Simulation summary

r2SCAN+rVV10 gives Fe substituting for Sn (site 2 of 2) in HgZnSn2Sb4 (space group I-4) (1 in 8) a substitution energy E_sub of 1.43 eV. DD-r2SCANH gives a lead atom occupying a silicon lattice site in silicon dioxide (SiO2) (space group #122) (1 in 16) a calculated maximum gap around the Fermi energy of 7.841 eV and a calculated E_LUMO − E_HOMO of 7.841 eV. When undoped SiO2 (amorphous, fused silica) is measured, the band gap is 9.0 eV (298 K). PBE0 predicts that a sulfur atom occupying a carbon lattice site (site 6 of 7) in 21R-silicon carbide (space group #160) (4.76% S) (remark: doubtful) has a calculated maximum gap around the Fermi energy of 1.979 eV. Measurements on undoped SiC (21R, R3m) find a band gap of 2.86 eV (4.2 K, indirect, exciton gap (exciton binding energy not added)). r2SCAN+D3(BJ) gives neutral antisite tellurium on the tin sublattice (site 2 of 2) in SnPtS3Te (space group #8) (24-atom cell) an average outward displacement of the defect's nearest neighbors of 0.077 angstrom and a maximum atomic displacement in the host lattice of 0.078 angstrom. r2SCAN gives an antimony atom occupying a tin lattice site (site 3 of 4) in La3Ru2Sn7 (space group #10) (1 in 14) a mean density of states in a window of roughly ±0.4 eV centred on EF of 0.570 states/eV per atom. r2SCAN+rVV10 gives VCo2Si3 (space group #160) a mean density of states in a window of roughly ±0.4 eV centred on EF of 0.446 states/eV per atom. vdW-DF3-opt1 predicts that a nitrogen atom occupying a carbon lattice site in Ti3TaC2 (space group #194) (1 in 16) has a mean density of states in a window of roughly ±0.4 eV centred on EF of 0.603 states/eV per atom. N12 gives a vanadium atom occupying a tantalum lattice site in Ti2TaSi6 (space group #21) (1 in 4) a mean density of states in a window of roughly ±0.4 eV centred on EF of 0.343 states/eV per atom. MS-B86bl gives a neutral missing zinc atom (site 5 of 5) in CdZn7Se2Te6 (space group #25) (32-atom cell, from the pure elements) (remark: doubtful: it includes the strain energy of another functional's geometry) a ΔEf of 2.35 eV. HISS predicts that Y3IrPd2Al3(10-10) surface (space group #189) (12.1 Å film) (remark: doubtful: it includes the strain energy of another functional's geometry) has a surface energy γ of 1.35 J/m2. r2SCAN gives a cobalt atom occupying a ruthenium lattice site in TiRu4Al3 (space group #139) (1 in 16) a substitution energy E_sub of 0.43 eV. r2SCAN+D3(BJ) predicts that the (001) surface of Rh2Cu5 (space group C2/c) (10.0 Å film) has an electron work function of 4.39 eV. HSE06 predicts that Fe2Pt3Ni(1 1 0) surface (space group #123) (7.6 Å film) has a calculated bandgap of 0.00 eV. HSE06 gives neutral antisite selenium on the vanadium sublattice (site 2 of 3) in V5Se8 (space group #12) (26-atom cell) (remark: doubtful) a total spin moment per cell of 7.435 μ_B and a maximum site-projected spin moment of 1.918 μ_B. r2SCAN+D4 gives the (010) surface of KAsF6 (space group C2/m) (15.4 Å film) an ionization energy of 9.99 eV. HSE06 gives Cs2PbO2 (space group P-1) an enthalpy of formation of -1.18 eV per atom. PET-MAD-S 1.6 (machine-learned potential) gives Sc6P3Sb2Bi (space group #12) an enthalpy of formation of -1.34 eV per atom. TASK gives a 2D sheet of ordered Zr0.5Ti0.5S2 an E_vac − E_CBM of 5.51 eV. r2SCAN-L gives a sulfur atom occupying an oxygen lattice site in Li3SrNb4O12 (space group #204) (1 in 24) a mean density of states in a window of roughly ±0.4 eV centred on EF of 0.172 states/eV per atom. r2SCAN predicts that LaAgSb2(1 0 0) surface (space group #129) (4.4 Å film) has an electron work function of 4.38 eV. r2SCAN gives a neutral missing cobalt atom in YbCoIn5 (space group #123) (28-atom cell) an average outward displacement of the defect's nearest neighbors of -0.009 angstrom and a maximum atomic displacement in the host lattice of 0.012 angstrom. optPBE-vdW gives a cadmium atom occupying a bismuth lattice site in bismuth platinate pyrochlore (1 in 8) (remark: doubtful: it includes the strain energy of another functional's geometry) a substitution energy E_sub of 0.08 eV. PET-OMat-S (machine-learned potential) gives ordered Hg0.25Mg0.75Te (space group #25) an incompressibility of 34 GPa. HSE06 gives the (10-11) surface of Ni2AgSn4 (space group R-3m) (10.9 Å film) a mean density of states in a window of roughly ±0.2 eV centred on EF of 0.324 states/eV per atom.